DFT results

| crystal | space group | theory | remark | energy of formation [eV/atom] |
|---|---|---|---|---|
| Ni5Al3 | Cmmm | rVV10 | doubtful: it includes the strain energy of another functional's geometry | -0.51 |
| NaPS2 | C2/c | DFT (PBEsol) | - | -0.60 |
| CaSi3Ge | Fmm2 | mBEEF | doubtful: it includes the strain energy of another functional's geometry | 0.05 |
| BiAlO2S | P4mm | BLYP | - | -1.75 |
| Mg2Zn2S3Se | P3m1 | HSE06 hybrid DFT | - | -1.24 |
| Ga3AlPBi3 | Pmm2 | HSE06 hybrid DFT | - | -0.10 |
| BaLuIn2 | P4/mmm | vdW-DF-cx | doubtful: it includes the strain energy of another functional's geometry | -0.47 |
| Sr3Sc2O5Se | P4/mmm | r2SCAN+D3(BJ)-ATM | - | -3.32 |
| In3Ga3P5As | P3m1 | DFT (PBEsol) | - | -0.26 |
| Ta2MoCB2 | Pm | HSE06 hybrid DFT | doubtful: it includes the strain energy of another functional's geometry | -0.35 |
| MgZnHg2S4 | I-42m | HSE06 hybrid DFT | - | -0.75 |
| AgAuS | P21/m | vdW-DF-cx | doubtful: it includes the strain energy of another functional's geometry | -0.01 |
| Ta2MoN3 | P-62c | PET-OMat-S (machine-learned potential) | - | -0.86 |
| LaScNb2O8 | I-4 | r2SCAN meta-GGA | - | -3.33 |
| Zr2InAl | I-4m2 | r2SCAN meta-GGA | - | -0.40 |
| Al5InAs6 | P-31m | HSE06 hybrid DFT | - | -0.25 |
| LiNbRhGa | F-43m | DFT-LDA | - | -0.55 |
| CrNiIrPt | Pmmm | HSE06 hybrid DFT | doubtful | -0.20 |
| Sc2GaP | Cmcm | rVV10 | doubtful: it includes the strain energy of another functional's geometry | -1.01 |
| Pd3SeS5 | R3 | r2SCAN+D3(BJ) | - | -0.32 |
| MoCr5 | C2/m | vdW-DF-cx | doubtful: it includes the strain energy of another functional's geometry | 0.06 |
| CaSnSe2 | P4/mmm | DFT (PBEsol) | - | -1.25 |
| In2AlGaS4 | P1 | DFT (PBEsol) | - | -0.66 |
| Ti3Zn | P63/mmc | DFT-LDA | doubtful: it includes the strain energy of another functional's geometry | -0.09 |